Q: What does DFT (PBEsol) give for monoclinic Sn₂Fe₃MnF₁₂ [C2]?
A: The net magnetic moment μ is 0.94 μB/atom.

Q: What does DFT (PBEsol) give for hexagonal AuScSi [P6̄m2]?
A: The DOS within ~0.2 eV of EF is 0.376 states/eV per atom.

Q: What does SevenNet-0 (machine-learned potential) give for a substitutional Bi impurity at the Rh site in rhombohedral RhMgF₆ [R3̄] (1 in 4)?
A: The ΔE_sub is -2.80 eV.

Q: What does r2SCAN+rVV10 give for a neutral vacancy on the O sublattice (2-fold site) in rhombohedral Cr₂Tl₂BaO₈ [R3̄m] (26-atom cell)?
A: The net μ_spin per cell is 2 μ_B and the maximum local spin moment is 1.390 μ_B.

Task: estimate the vdW-DF-cx result for YFe2GeP [I4mm].
Answer: DOS within ~0.4 eV of EF 0.660 states/eV per atom

Task: estimate the rev-vdW-DF2 result for Zr substituting for Ti in TiAuAl2 [P4/mmm] (12.5% Zr).
Answer: DOS within ~0.4 eV of EF 0.470 states/eV per atom

Task: estimate the DFT (PBEsol) result for the (100) facet of monoclinic TiWSiGe₃ [C2] (8.4 Å film).
Answer: electron work function 4.53 eV

Task: estimate the PBEsol+DMFT result for a substitutional N impurity at the O site in eta-Ni₂Ti₄O (1 in 4).
Answer: largest paramagnetic-state d-shell local moment at long times 0.347 μ_B and largest unscreened (instantaneous) d-shell local moment 1.660 μ_B

Task: estimate the AM05 result for the (010) facet of monoclinic CsBC₂F₈ [P2₁/m] (11.3 Å film).
Answer: ionisation energy 6.88 eV

Task: estimate the DFT (r2SCAN) result for MnFe2Ni2 [R-3m].
Answer: enthalpy of formation 0.00 eV per atom

Task: estimate the MACE-MPA-0 (machine-learned potential) result for Y2Rh3Cu [R-3m].
Answer: Hill shear modulus 39.78 GPa, Hill Young's modulus EH 107.8 GPa, single-crystal elastic constant C11 193.5 GPa, single-crystal elastic constant C12 105.2 GPa, single-crystal elastic constant C13 85.69 GPa and single-crystal elastic constant C33 182.3 GPa

Q: What does DFT (r2SCAN) give for Se substituting for P in LaFe2PN [Cmcm] (1 in 6)?
A: The DOS within ~0.4 eV of EF is 0.673 states/eV per atom, the spin polarization around the Fermi energy is -29.90 % and the maximum local spin moment is 2.521 μ_B.

Q: What does hybrid DFT (HSE06) give for a neutral O interstitial defect in tetragonal InPd₃Sr₂Ge₄ [P4̄m2] (30-atom cell, from the pure elements) (remark: doubtful: it includes the strain energy of another functional's geometry)?
A: The ΔEf is -1.80 eV.

Q: What does r2SCAN+SOC give for the (101̄0) facet of trigonal Y₃PTe₂ [P3̄m1] (14.3 Å film)?
A: The DOS within ~0.2 eV of EF is 0.475 states/eV per atom.

Q: What does DFT (LDA) give for monoclinic Sc₂YTe₄ [C2/m] (remark: doubtful: it includes the strain energy of another functional's geometry)?
A: The enthalpy of formation is -1.35 eV per atom.

Q: What does PET-OMat-S (machine-learned potential) give for anti-ThCr2Si2-type BiGd₂O₂?
A: The average volume per atom is 21.3 Å3/atom.

Q: What does r2SCAN+D3(BJ)-ATM give for a neutral Ga-on-N antisite defect (site 2 of 7) in monoclinic AlGa₆N₇ [Cm] (28-atom cell) (remark: doubtful: the moment doesn't fit the electron count, so bands are partly filled on this k-mesh)?
A: The net μ_spin per cell is 1.5 μ_B and the maximum local spin moment is 0.247 μ_B.

Task: estimate the hybrid DFT (HSE06) result for a neutral In vacancy (site 5 of 6) in In6GaTe4Se3 [Cm] (42-atom cell).
Answer: DOS within ~0.4 eV of EF 0.296 states/eV per atom

Task: estimate the optPBE-vdW result for Bi substituting for W in NbWMo6 [P4/mmm] (1 in 4) (remark: doubtful: it includes the strain energy of another functional's geometry).
Answer: ΔE_sub 2.45 eV

Task: estimate the hybrid DFT (HSE06) result for hexagonal Sn₃Pd₂IrLa₃ [P6̄2m].
Answer: DOS within ~0.2 eV of EF 0.310 states/eV per atom

Task: estimate the rVV10 result for a substitutional I impurity at the Te site in trigonal HfSTe [P3̄m1] (1 in 8).
Answer: DOS within ~0.4 eV of EF 0.347 states/eV per atom

Q: What does DFT (r2SCAN) give for triclinic CoPdAg₂F₆ [P1̄] (remark: without LO-TO splitting)?
A: The highest-frequency Γ mode without LO–TO splitting is 537 cm^-1.

Task: estimate the DFT (r2SCAN) result for orthorhombic Al₅Zn₂Ba [Immm].
Answer: enthalpy of formation -0.18 eV per atom

Task: estimate the r2SCAN+SOC result for a neutral vacancy on the Zn sublattice (next to 8 Au and 4 Zn) in tetragonal Zn₃Au₂Nb [P4/mmm] (24-atom cell).
Answer: DOS within ~0.4 eV of EF 0.413 states/eV per atom